Calculated properties

Crystal  Case  Theory  Remark  Result
dipolar dissociation (DD) channel e⁻ + BHCl2 → Cl⁻ + [BHCl]⁺ + e⁻ (gas phase)  -  r2SCAN-D4//ωB97X-D3(BJ)  not checked against measurements  thermochemical threshold energy at 0 K 9.30 eV
amorphous 1:3:6 indium-gallium-zinc oxide  O atom (bonded to 1 Ga and 3 Zn at 1.90 to 2.09 Å), undefected host, quenched structure no. 3  LAK on r2SCAN geometries  such values missed their lab check; a learned potential made the glass  quadrupole coupling C_Q of ¹⁷O 3.01 MHz